DFT results

- In diffusion along the coincidence-site-lattice interface between Rh(111) and O-terminated α-quartz SiO2(0001), near-coincidence 13:4 cell, rotated through 13.9°, SiO2 layer under -1.5% and -1.5% in-plane strain: RPBE (remark: the same calculation in r2SCAN missed its lab check; an idealized interface; metastable, as the host can rebuild around the defect) energy of the In interstitial or interstitialcy above the most stable state of In there 1.41 eV